First-principles data

formula & space group & system & method & remark & result \\
\hline
NbTi3C4 & P-43m, cubic & -2% uniaxial strain along [110] & DFT (PBE) & - & DOS near E_F (about ±0.2 eV) 0.398 states/eV per atom \\
W3ZrSi4 & Pmm2, orthorhombic & +4.5% shear strain between [001] and [010] & DFT (PBEsol) & - & DOS near E_F (about ±0.2 eV) 0.426 states/eV per atom; strain-induced change in total energy 13.57 meV/atom; shear stress 6.379 GPa \\
SbTaAs2Cl2 & P3m1, trigonal & at 4 GPa & DFT (PBE) & - & DOS near E_F (about ±0.2 eV) 0.747 states/eV per atom \\
Pd3TeSe5 & P3m1, trigonal & on the lattice of Pt3TeSe5 & LDA (VWN) & - & DOS near E_F (about ±0.2 eV) 0.432 states/eV per atom \\
Co3Fe & Pmm2, orthorhombic & - & DFT (PBEsol) & - & DOS near E_F (about ±0.2 eV) 1.151 states/eV per atom; average electron speed at the Fermi level 2.173 10⁵ m/s; DOS spin polarization near E_F -42.87 %; largest on-site spin moment 2.327 Bohr magnetons \\
Zn2EuGe2 & I4/mmm, tetragonal & at 0.5 GPa & DFT (PBE) & doubtful & DOS near E_F (about ±0.2 eV) 0.531 states/eV per atom; DOS spin polarization near E_F 31.90 % \\
Mo4RuCo & R-3m & at 6 GPa & DFT-LDA & - & DOS near E_F (about ±0.2 eV) 1.271 states/eV per atom \\
TiW3Si5 & Cm, monoclinic & - & optB88-vdW & - & DOS near E_F (about ±0.2 eV) 0.374 states/eV per atom \\
HfSi3C2Ge2 & P3m1, trigonal & - & r2SCAN meta-GGA & - & DOS near E_F (about ±0.2 eV) 0.282 states/eV per atom \\
ZrHf3N4 & Imm2, orthorhombic & +1% uniaxial strain along [010] & DFT (PBE) & - & DOS near E_F (about ±0.2 eV) 0.263 states/eV per atom; strain-induced change in total energy 1.767 meV/atom; σ (uniaxial, tension positive) 4.840 GPa \\
InBSb2 & P3m1, trigonal & +0.8% biaxial strain in the (11-20) plane & DFT (PBEsol) & - & DOS near E_F (about ±0.2 eV) 0.269 states/eV per atom; average electron speed at the Fermi level 4.938 10⁵ m/s; strain-induced change in total energy 0.989 meV/atom; mean in-plane normal stress in the tension-positive convention 0.807 GPa \\
Nb2Hf3N5 & R-3m, rhombohedral & - & rev-vdW-DF2 & - & DOS near E_F (about ±0.2 eV) 0.342 states/eV per atom \\
Ga4N3As & P3m1, trigonal & - & DFT-LDA & - & DOS near E_F (about ±0.2 eV) 0.132 states/eV per atom \\
WMo3N2 & Imm2 & - & DFT-LDA & - & DOS near E_F (about ±0.2 eV) 0.542 states/eV per atom \\
TaB2 & P6/mmm & on the lattice of VB2 & DFT (PBEsol) & - & DOS near E_F (about ±0.2 eV) 0.235 states/eV per atom; average electron speed at the Fermi level 11.06 10⁵ m/s \\
Co3PdGe4 & Pm, monoclinic & - & DFT (PBE) & - & DOS near E_F (about ±0.2 eV) 0.466 states/eV per atom \\
SnGe & F-43m & at 4 GPa & optB88-vdW & - & DOS near E_F (about ±0.2 eV) 0.036 states/eV per atom \\
CoBi2GeO6 & R3 & -2.25% biaxial strain in the (0001) plane, other dimensions held & LDA+U & - & DOS near E_F (about ±0.2 eV) 0.473 states/eV per atom; DOS spin polarization near E_F -100 %; largest on-site spin moment 2.581 Bohr magnetons \\
NiAs-type MoN & P63/mmc & - & DFT (PBE) & - & DOS near E_F (about ±0.2 eV) 0.466 states/eV per atom; average electron speed at the Fermi level 6.958 10⁵ m/s \\
BiVS4 & P2/m & +1.5% uniaxial strain along [010] & PBE+D3(BJ) & doubtful: the average over energy may be far from the value at the Fermi level itself, and can even change the other way & DOS near E_F (about ±0.2 eV) 0.360 states/eV per atom \\
rutile WO2 & - & - & r2SCAN meta-GGA & - & DOS near E_F (about ±0.2 eV) 0.231 states/eV per atom; isotropic shear modulus μ (Hill approximation) 163.9 GPa; VRH-averaged elastic modulus E 419.5 GPa; elastic stiffness constant C11 469.6 GPa; elastic stiffness constant C12 352.3 GPa; elastic stiffness constant C13 168.0 GPa \\
La2NiGeO6 & P4/mmm & - & SCAN & - & DOS near E_F (about ±0.2 eV) 0.034 states/eV per atom; DOS spin polarization near E_F 0.51 % \\
TaCr3CN3 & P3m1, trigonal & +1.6% uniaxial strain along [0001], other dimensions held & WC & - & DOS near E_F (about ±0.2 eV) 0.424 states/eV per atom \\
NiSi & Pmmn, orthorhombic & - & DFT (PBEsol) & - & DOS near E_F (about ±0.2 eV) 0.269 states/eV per atom; average electron speed at the Fermi level 5.670 10⁵ m/s \\
Al2CuAg & Pmm2, orthorhombic & +1.5% uniaxial strain along [001] & PBE+D4 & - & DOS near E_F (about ±0.2 eV) 0.246 states/eV per atom; average electron speed at the Fermi level 8.323 10⁵ m/s; strain-induced change in total energy 0.821 meV/atom; σ (uniaxial, tension positive) 1.286 GPa \\
NbN & Fm-3m & at 10 GPa & rev-vdW-DF2 & - & DOS near E_F (about ±0.2 eV) 0.438 states/eV per atom; average electron speed at the Fermi level 8.857 10⁵ m/s \\
CrNbCN & R3m & - & DFT (PBEsol) & - & DOS near E_F (about ±0.2 eV) 0.408 states/eV per atom; average electron speed at the Fermi level 3.415 10⁵ m/s; DOS spin polarization near E_F 9.61 %; largest on-site spin moment 1.933 Bohr magnetons; direction-averaged Drude plasma frequency 4.524 eV; intraband plasma frequency ω_p (E ∥ ab) 4.946 eV \\
ReSeTe & - & sheet, on the lattice of WSeTe & DFT-LDA & - & DOS near E_F (about ±0.2 eV) 0.349 states/eV per atom \\
FeV3Si4 & R3, rhombohedral & - & DFT-LDA & - & DOS near E_F (about ±0.2 eV) 0.676 states/eV per atom \\
Cu4CoIrMoW & Amm2, orthorhombic & +0.5% biaxial strain in the (001) plane & DFT (PBEsol) & - & DOS near E_F (about ±0.2 eV) 0.955 states/eV per atom; strain-induced change in total energy 0.621 meV/atom; mean in-plane normal stress in the tension-positive convention 1.592 GPa \\
Ni5Lu & P6/mmm, hexagonal & +2% uniaxial strain along [1-100], other dimensions held & DFT (PBE) & - & DOS near E_F (about ±0.2 eV) 1.041 states/eV per atom; DOS spin polarization near E_F -35.28 %; largest on-site spin moment 0.381 Bohr magnetons; strain-induced change in total energy 3.939 meV/atom; σ (uniaxial, tension positive) 4.599 GPa \\
Li2Sc & I4/mmm, tetragonal & - & PW91 & - & DOS near E_F (about ±0.2 eV) 0.934 states/eV per atom; average electron speed at the Fermi level 2.626 10⁵ m/s \\